amorphous Si3N4 with 4.3 NH2 and 4.3 NH per nm², tricarbonyl(trimethylenemethane)ruthenium adsorbed on a full inhibitor layer of butylamine (bound by BuNH2 → C4H11N*; 1.7 per nm²), 1.16 nm² cell, gas at 10 Pa by transition-state theory on r2SCAN+rVV10 (remark: not checked against measurements; one patch of a glass that a learned potential made; the reference layer relaxed to a lower form; the slab has a lower form; with estimated vibrations) → log10 θ_mol,eq (fractional, non-reactive) at 250 °C -7.0